Calculated properties

Calculations on a substitutional K impurity at the Ba site in tetragonal Ba2CaWO6 (barium calcium tungstate) (I4/m, #87) with HSE06 (remark: further charges may be stable) yield a (+/-) charge transition level above the VBM of 0.83 eV and a (+/-) charge transition level below the CBM of 3.50 eV. Calculations on a (112)-oriented tetragonal AuCsI3 perovskite surface (outermost layer I, subsurface I and Cs2Au2I2, from the bulk band edges) with HSE06 yield an ionisation energy of 6.17 eV. Calculations on the (31-2) surface of SbS2 (C2/m) (ending in S over S, S and SbS) with r2SCAN+rVV10 yield a specific surface energy of 0.36 J/m^2. With r2SCAN with HSE06 band edges, we obtain for a substitutional N impurity at the O site in triclinic Na4PbO4 (sodium orthoplumbate) (P-1, #2) (2i site, fractional coordinates 0.34, 0.35, 0.97, growth regime where this defect forms most readily) an E_f(q = +2, EF = E_VBM) of 0.72 eV, an E_f(q = +1, EF = E_VBM) of 1.75 eV, an E_f(q = 0, EF = E_VBM) of 3.41 eV and an E_f(q = -1, EF = E_VBM) of 6.50 eV. Calculations on the Te vacancy in monoclinic Bi3LaTe6 (P2_1/m, #11) (2e (0.12, 0.25, 0.48)) with r2SCAN+rVV10 with HSE06 band edges (remark: further charges may be stable) yield a zero-phonon line (ZPL) for hole capture at q = +1 of 0.62 eV, a Franck–Condon relaxation energy on hole trapping by the +1 charge state of 0.34 eV, an average phonon energy ⟨ħω⟩ for hole trapping at a defect of charge +1 of 10 meV, a HR factor S, lower limit (h⁺ capture, charge state +1) of 33.8 and a classical activation barrier to radiationless hole capture at a centre of charge +1 of 0.06 eV. With DD-RSH-CAM, we obtain for a native Ge interstitial in antifluorite magnesium germanide (remark: further charges may be stable) a (2+/+) charge transition level above the VBM of 0.45 eV, a (2+/+) charge transition level below the CBM of 0.04 eV, a (+/0) charge transition level above the VBM of 0.49 eV and a (+/0) charge transition level below the CBM of 0.00 eV. Calculations on a (110)-oriented monoclinic Pt2BaSb2 surface (C2/m, #12) (outermost layer Pt, subsurface BaPtSb) with r²SCAN yield a work function of 3.72 eV. Calculations on a H interstitial in monoclinic BaAs2O6 (C2/c, #15) (growth conditions giving the lowest defect formation energy) with r2SCAN with HSE06 band edges yield an E_f(q = +1, EF = E_VBM) of -2.15 eV, an E_f(q = 0, EF = E_VBM) of 1.59 eV and an E_f(q = -1, EF = E_VBM) of 4.63 eV. With HSE06, we obtain for a (101)-oriented triclinic Li2Rb2GeO4 surface (P-1, #2) (outermost layer Li, subsurface 2 Rb, from the bulk band edges) an ionisation energy of 4.91 eV. With r²SCAN, we obtain for a (010)-oriented orthorhombic Sn4Pd surface (Ccce, #68) (outermost layer 2 Sn, subsurface Pd) a specific surface energy of 0.42 J/m^2. Calculations on the (010) surface of 6-MnP4 (P-1) (ending in MnP4 over MnP2) with r²SCAN yield a work function of 4.84 eV. Calculations on a substitutional C impurity at the N site adjacent to the N vacancy in orthorhombic Si2N2O (disilicon dinitride oxide) (Cmc2_1, #36) with PBE0 (remark: C_N–v_N can rearrange into a lower defect; v_N(0) can rearrange into a lower defect; v_N can rearrange into a lower defect) yield an association energy for C_N⁻ + V_N⁰ → (C_N–V_N)⁻ (positive if bound) of 0.45 eV.